{"compound": "orthorhombic ordered Sn0.25Ge0.125Si0.625", "space_group": "Amm2, #38", "method": "DFT-LDA", "calculated E_LUMO − E_HOMO [eV]": 0.106}
{"compound": "hexagonal diamond elemental silicon", "system": "substitutional N atom (NSi), under -1.5% of biaxial strain in the (0001) plane, 25% N", "method": "PW91", "calculated E_LUMO − E_HOMO [eV]": 0.000}
{"compound": "trigonal ordered In0.5Ga0.5P0.5As0.5", "space_group": "P3m1, #156", "system": "neutral Ga-on-In antisite (GaIn), 36-atom cell", "method": "GGA-PBE", "calculated E_LUMO − E_HOMO [eV]": 0.108}
{"compound": "MgZnO2", "space_group": "R-3m", "system": "Au substituting for Zn, under -1.5% of biaxial strain in the (0001) plane ({111} on the underlying cubic axes), 6.25% Au", "method": "HSE", "calculated E_LUMO − E_HOMO [eV]": 0.000, "total spin moment per cell [Bohr magnetons]": 1, "highest spin magnetic moment among all atomic sites [Bohr magnetons]": 0.496}
{"compound": "orthorhombic ordered Ge0.5Si0.5O2", "space_group": "C222_1, #20", "system": "N at the O position (NO) (site 2 of 2), 12.5% N", "method": "HSE06@PBE", "calculated E_LUMO − E_HOMO [eV]": 2.970, "total spin moment per cell [Bohr magnetons]": 1, "highest spin magnetic moment among all atomic sites [Bohr magnetons]": 0.294}
{"compound": "monoclinic In6P4SbAs", "space_group": "P2, #3", "method": "GGA-PBEsol", "calculated E_LUMO − E_HOMO [eV]": 0.042}
{"compound": "orthorhombic ordered Sn0.25Si0.75", "space_group": "Pmn2_1, #31", "system": "neutral Si-site vacancy (VSi) (next to 4 Si), 32-atom cell", "method": "r²SCAN", "calculated E_LUMO − E_HOMO [eV]": 0.000}
{"compound": "Ga5AlSb6", "space_group": "P3m1", "system": "neutral Ga vacancy (site 1 of 5), 36-atom cell", "method": "HSE", "calculated E_LUMO − E_HOMO [eV]": 0.000}